Calculated properties

Y6GaTe5 [C2/m], point defect V_Y⁰ (site 1 of 2), 36-atom supercell, referenced to the pure elements / PET-OMAD-S (machine-learned potential) / energy of formation 2.07 eV
Sn2O3 [C2/m], neutral Sn vacancy (3-fold site), 30-atom cell, O-rich / optB88-vdW (remark: doubtful: it includes the strain energy of another functional's geometry) / energy of formation 0.03 eV
W3CoB3 [Cmcm], point defect B_i⁰, 42-atom supercell, referenced to the pure elements / r²SCAN / energy of formation 3.88 eV
In3Ga4AlAs8 [Amm2], point defect H_i⁰, 32-atom supercell, referenced to the pure elements / MACE-MPA-0 (machine-learned potential) / energy of formation 1.12 eV
Zr8Ga4CN3 [P-3m1], point defect C_i⁰, 48-atom supercell, referenced to the pure elements / r²SCAN / energy of formation 1.79 eV
HfPd4In3 [I4/mmm], point defect Pd_Hf⁰, 32-atom supercell, referenced to the pure elements / vdW-DF-cx (remark: doubtful: it includes the strain energy of another functional's geometry) / energy of formation 1.17 eV
Pb5S3SeTe [Imm2], point defect Se_i⁰, 30-atom supercell, referenced to the pure elements / HSE (remark: doubtful: it includes the strain energy of another functional's geometry) / energy of formation 1.09 eV
Mg2HgZnTe4 [P3m1], neutral Mg vacancy (site 2 of 2), 32-atom cell, from the pure elements / GGA-PBEsol / energy of formation 3.22 eV